* hexafluorobutadiene adsorbed on fluorinated α-Al2O3(0001), with 15.3 bridging F per nm², coverage 0.73 per nm², intact: r2SCAN+rVV10 net Bader charge on the adsorbate 0.00 e, vacuum level shift on adsorption -0.01 eV
* rearranged OH-terminated amorphous InGaZnO4 with 0.9 OH/nm² replaced by Br, 1.16 nm² cell: r2SCAN+rVV10 (remark: one patch of a glass that a learned potential made) shift of the vacuum level from the unmodified surface (against the potential deep in the slab) 0.52 eV